DFT results

SOGGA11-X predicts that Mg2Zn4S5Se in #1 (remark: doubtful: it includes the strain energy of another functional's geometry) has an energy of mixing from Zn6S5Se and Mg6S5Se in the R3 structure of 3.495 meV/atom.